DFT results

crystal, system, method, remark, "Ru 3d5/2 binding energy (referenced to the Fermi level, calibrated to one measured line) [eV]", Ru 3d5/2 binding energy shift relative to the substrate peak [eV]
uncovered (0001) face of ruthenium, "surface Ru atom (bonded to 9 Ru, and to 2 C and Co of the adsorbate; 0.1 Å above the adsorbate-free surface's top heavy atom; one of 2 alike) beside intact adsorbed dicobalt hexacarbonyl tert-butylacetylene, adsorbed at an areal density of 0.63/nm²", PBEsol ΔSCF on r²SCAN+rVV10 geometries, "its lab check passed, but had no case like this; partly dissociated, with a bond stretched by over 18%", 279.86, -0.14